EuRbBr$_{3}$ (I4/mcm, #140); r2SCAN+rVV10; hull distance: 51 meV atom⁻¹; E$_{coh}$: 3.70 eV/atom; theoretical density: 4.19 g cm⁻³
CoTaSi (Pnma, #62); r2SCAN meta-GGA; real part of the relative permittivity at 633 nm: 7.8; imaginary relative permittivity (2nk) at 633 nm: 24
sanbornite (BaSi$_{2}$O$_{5}$); r2SCAN meta-GGA; principal component of the electric field gradient at the barium site: 7.60 ×10²¹ V/m²; EFG asymmetry parameter η at the Ba site: 0.55; magnitude of C$_{Q}$(Ba): 43.3 MHz; highest nuclear quadrupole resonance frequency of barium: 22.7 MHz; principal component of the electric field gradient at the silicon site: -3.84 ×10²¹ V/m²; EFG asymmetry parameter η at the Si site: 0.08
Ag7In2Ga2 (C2/m); r2SCAN meta-GGA; mean Bader effective charge Q$_{B}$ of Ag: -0.13 e; mean Bader effective charge Q$_{B}$ of In: 0.30 e; mean Bader effective charge Q$_{B}$ of Ga: 0.13 e
Zn$_{5}$Cu$_{2}$Sr (Immm, #71); r2SCAN meta-GGA; electronic density of states at the Fermi level N(E$_{F}$): 0.41 per eV per atom
Zn$_{2}$Na$_{3}$KGe$_{2}$ (Pm, #6); r2SCAN meta-GGA; C$_{abs}$/V of a small sphere in water (400–700 nm): 12 μm²/μm³; C$_{abs}$/V of a small sphere in water (700–1350 nm): 1.4 μm²/μm³
Sc$_{5}$CBi$_{2}$Sb (P4/mmm, #123); r2SCAN meta-GGA; elastic modulus c$_{11}$: 155 GPa; elastic modulus c$_{12}$: 31.2 GPa; elastic modulus c$_{13}$: 33.2 GPa; elastic modulus c$_{33}$: 178 GPa; elastic modulus c$_{44}$: 25.3 GPa; elastic modulus c$_{66}$: 54.6 GPa
LaCu2Sb2O4Te2 (I4/mmm); r2SCAN+rVV10; mean Bader effective charge Q$_{B}$ of La: 2.16 e; mean Bader effective charge Q$_{B}$ of Cu: 0.21 e; mean Bader effective charge Q$_{B}$ of Sb: 1.78 e; mean Bader effective charge Q$_{B}$ of O: -1.33 e; mean Bader effective charge Q$_{B}$ of Te: -0.42 e
Tl2CuAuSe4 (I-4); r2SCAN+rVV10; plasma frequency: 0.35 eV; rms Fermi velocity ⟨v_F²⟩^(1/2): 2.01 ×10⁵ m/s; product of electrical resistivity ρ and carrier mean free path λ: 853 ×10⁻¹⁶ Ω m²; smallest intraband plasma frequency: 0.33 eV; maximum plasma frequency: 0.36 eV; ρλ along the most favorable axis: 825 ×10⁻¹⁶ Ω m²
Cr12P7 (P-6); r2SCAN meta-GGA; minimum chromium–phosphorus bond distance d$_{min}$: 2.31 angstrom
Au$_{3}$Mn (P4/mmm, #123); r2SCAN meta-GGA; density of states at the Fermi level with spin-orbit coupling: 0.33 per eV per atom
Rb2PtBr4 (I4/mmm); r2SCAN+rVV10; cell volume per atom: 35.8 Å3/atom
Zn$_{2}$Pd$_{3}$Mn (P4/mmm, #123); r2SCAN + spin-orbit coupling; magnetocrystalline anisotropy coefficient: -0.27 MJ/m³; magneto-crystalline anisotropy energy E$_{MCA}$: -0.14 meV per magnetic atom
Na$_{2}$CrTi$_{3}$P$_{6}$O$_{24}$ (P1, #1); r2SCAN+U; spin splitting between the valence band edges: 0.03 eV; energy separation between the spin-up and spin-down conduction band minima: 1.87 eV
C$_{28}$H$_{28}$CoN$_{2}$O$_{6}$ (P$\bar{1}$, #2); r2SCAN+rVV10; electron band mass: 5.00 m_e
CoMgSb (R$\bar{3}$m, #166); r2SCAN meta-GGA; principal component of the electric field gradient at the magnesium site: -0.18 ×10²¹ V/m²; EFG asymmetry parameter η at the Mg site: 0.16; magnitude of C$_{Q}$(Mg): 0.863 MHz; highest nuclear quadrupole resonance frequency of magnesium: 0.257 MHz; principal component of the electric field gradient at the cobalt site: 0.59 ×10²¹ V/m²; EFG asymmetry parameter η at the Co site: 0.29
CaMg2Ag3 (P4/mmm); r2SCAN meta-GGA; intensity reflection coefficient at 450 nm: 82 %; intensity reflection coefficient at 550 nm: 82 %; intensity reflection coefficient at 633 nm: 82 %; intensity reflection coefficient at 650 nm: 82 %
AuCu$_{2}$ (Pnma, #62); r2SCAN meta-GGA; interband imaginary permittivity ε″ at 0.5 eV: 61; interband imaginary permittivity ε″ at 0.75 eV: 22; interband imaginary permittivity ε″ at 1 eV: 10; interband imaginary permittivity ε″ at 1.25 eV: 5.5; interband imaginary permittivity ε″ at 1.5 eV: 3.3; interband imaginary permittivity ε″ at 2 eV: 8.9
Ho$_{2}$GeI$_{2}$ (R$\bar{3}$m, #166); HSE06 hybrid DFT (remark: 4f levels left out); calculated energy band gap: 0.50 eV
Al$_{2}$Fe$_{5}$W (I4/mmm, #139); r2SCAN meta-GGA; n(W 5d) per atom summed over filled states: 5.2; W 5d-band center vs. E$_{F}$ (occupied states): -2.85 eV; n(Fe 3d) per atom summed over filled states: 6.8; Fe 3d-band center vs. E$_{F}$ (occupied states): -2.52 eV; n(Al 3p) per atom summed over filled states: 2.6; Al 3p-band center vs. E$_{F}$ (occupied states): -3.84 eV
Sc2WRu5B2 (P4/mbm); r2SCAN meta-GGA; interband ε$_{2}$ averaged over 800–2500 nm: 23
SrAu2Zn6 (P4/mmm); r2SCAN meta-GGA; intensity reflection coefficient at 450 nm: 79 %; intensity reflection coefficient at 550 nm: 78 %; intensity reflection coefficient at 633 nm: 70 %; intensity reflection coefficient at 650 nm: 68 %
Cr$_{4}$FeNiS$_{8}$ (F$\bar{4}$3m, #216); r2SCAN meta-GGA; C$_{abs}$/V of a small sphere in water (400–700 nm): 11 μm²/μm³; C$_{abs}$/V of a small sphere in water (700–1350 nm): 5.8 μm²/μm³
IrTiTe$_{4}$ (P2/m, #10); r2SCAN+rVV10; cell volume per atom: 26.8 Å3/atom